La3YSc2Se3S3 (#8) was studied in BEEF-vdW, where its V/N equals 23.8 Å^3/atom.

L12 PtPd3 (Pm-3m) (-3% biaxial strain in the (001) plane) was studied in PBEsol (remark: doubtful), where its mean Fermi speed equals 2.665 10⁵ m/s.

Within SCAN+rVV10, alpha-tin monosulfide (-3% biaxial strain parallel to (001)) is found to have a mean in-plane stress (negative in compression) of -1.543 GPa.

Within HSE12s, Pd5Sn (C2/m) (-1.5% biaxial strain in the (010) plane) is found to have a calculated E_g of 0.00 eV.

titanium nitride (#216) was studied in RPA@PBEsol (remark: doubtful: it includes the strain energy of another functional's geometry), where its ΔH_f equals -1.35 eV/atom. In experiments on TiN (NaCl type, Fm-3m), the formation enthalpy is -336.6 kJ/mol, or -1.744 eV/atom.

Within SevenNet-l3i5 (machine-learned potential), CsRb2InBr3Cl (#6) (-1.6% biaxial strain parallel to (001)) is found to have a strain-induced change in total energy of 0.665 meV atom⁻¹ and a mean in-plane stress (negative in compression) of -0.170 GPa.

MgZn3S3Se (#160) (fixed CdZn3S3Se cell) was studied in DD-RSH-CAM, where its calculated E_g equals 3.75 eV.

Within PBEsol, AgGeSiP3 (#8) is found to have a ΔH_f of -0.07 eV/atom.

Within HSE06, CaTaO3 (P4/mbm) is found to have a calculated E_g of 0.00 eV.

ZrTe2S6 (#12) was studied in r²SCAN+D3(BJ), where its ΔH_f equals -0.61 eV/atom.

Ge7Sn3 (#44) was studied in LDA, where its V/N equals 25.1 Å^3/atom.

Within SOGGA, NbRhCo4 (#216) is found to have a V/N of 11.8 Å^3/atom.

Au3AsTe4 (I-42m) (+0.75% biaxial strain in the (001) plane) was studied in r²SCAN+D4, where its calculated E_g equals 0.00 eV.

Mn3Pt2 (#123) (+1% uniaxial strain parallel to [100]) was studied in WC (remark: not the ground state; doubtful), where its net magnetic moment μ equals 1.81 μB per atom.

KNaAu2S2 (#38) was studied in MACE-MPA-0+D3(BJ) (machine-learned potential), where its bulk elastic modulus equals 22 GPa.

RbKF2 (#166) was studied in r2SCAN, where its ΔH_f equals -2.91 eV/atom.

SrBi2O6 (#162) (+4.5% biaxial strain parallel to (10-10)) was studied in HSE06 (remark: without LO-TO splitting), where its top zone-centre optical mode equals 582 cm^-1.

Within r2SCAN, chalcopyrite AuInTe2 (remark: without LO-TO splitting) is found to have a top zone-centre optical mode of 164 cm^-1.

HfIr (P4/mmm) was studied in HSEsol (remark: without LO-TO splitting), where its top zone-centre optical mode equals 141 cm^-1.

Pb5S3Se2 (R-3m) (-4.5% uniaxial strain along [0001], other dimensions held) was studied in PBEsol, where its lowest ω_opt(Γ) (< 0 if imaginary) equals 37.84 cm^-1.

Within r2SCAN, RhPt3Zn4 (#123) (+4.5% [100]/[001] shear strain) (remark: without LO-TO splitting) is found to have a top zone-centre optical mode of 241 cm^-1.

Ti2W3 (R-3m) (+3% biaxial strain in the (0001) plane) was studied in EAM (force field), where its lowest ω_opt(Γ) (< 0 if imaginary) equals 128.5 cm^-1.

potassium hexafluorostannate (#162) was studied in r2SCAN, where its V/N equals 17.7 Å^3/atom.

MoCrB2 (Amm2) was studied in PET-OMat-S (machine-learned potential) (remark: without LO-TO splitting), where its top zone-centre optical mode equals 751 cm^-1.